Simulation summary

* Sr-Ag-Ga compound Sr₂Ag₅Ga₄ (space group Fmmm, no. 69): r2SCAN ρλ along the worst axis 22.8 ×10⁻¹⁶ Ω m²
* Ca-Ir-Zn compound CaIrZn₄ (space group Pmma, no. 51): r2SCAN ρλ along the worst axis 31.8 ×10⁻¹⁶ Ω m²
* scandium cobalt arsenide (ScCoAs) (space group Pnma, no. 62): r2SCAN ρλ along the worst axis 133 ×10⁻¹⁶ Ω m², degree of transport spin polarisation 30 %
* La-Cu-Ag compound LaCu₁₀Ag (space group Pmmm, no. 47): r2SCAN ρλ along the worst axis 22.2 ×10⁻¹⁶ Ω m²